Calculated properties

## amorphous silicon oxycarbide with 9% C and no H (modelled as Si42C10O64), reaction Si-C + CH3OH → Si-OCH3 + H-C of one molecule with one Si-C bond, at one 1.94 Å bond picked for a low transition state, with the attacked Si bonded to 3 O and 1 C, and the leaving C to 4 Si at angles of 106°, 110° and 114° to the bond
r2SCAN on r2SCAN+rVV10 geometries results
remark: the same calculation in r2SCAN+rVV10 missed its lab check on reaction energies; the glass is a bond-switching model
energy of reaction from the separated gas molecule and glass, negative when energetically favored: -0.95 eV

## amorphous-phase Ga$_{2}$O$_{3}$, reaction Ga-O + HF → Ga-F + H-O of one molecule with one Ga-O bond, one typical bond, r = 1.9 Å, θ(Ga–O–Ga) = 101°/137° to it, nearest neighbors of attacked Ga: 4 O, of leaving O: 3 Ga
PBE0-D3(BJ) on r2SCAN+rVV10 geometries results
remark: the same calculation in r2SCAN+rVV10 missed its lab check on reaction energies; a learned potential made the glass; other bonds change too; the search is unsure in glasses with a metal; the molecule falls apart with no barrier; includes a lasting rearrangement of the glass
energy of reaction from the separated gas molecule and glass, negative when energetically favored: -0.04 eV